Compound & System & Functional & Restoring force on the indium atom at t = 16.28 fs [eV/Å] & Restoring force on the indium atom at t = 33.99 fs [eV/Å] & Restoring force on the indium atom at t = 50.29 fs [eV/Å] & Restoring force on the indium atom at t = 71.73 fs [eV/Å] & Restoring force on the indium atom at t = 94.18 fs [eV/Å] & Restoring force on the indium atom at t = 113.84 fs [eV/Å] \\
\hline
pristine (110) facet of InAs & recoil ejection of In from the surface, PKA: In with 3 In–As bonds to the surface, depth from topmost atom: 0.72 Å, E$_{PKA}$ = 6.49 eV, direction: outward normal, cell: 1.57 nm², temperature: 0 K, one trajectory & r2SCAN molecular dynamics & 1.73 & 2.10 & 1.73 & 0.54 & 0.62 & 0.89 \\